## rhombohedral Al2 In2 N7 Sc3 (R3m)
r²SCANh+SOC results
computed E_gap: 2.0 eV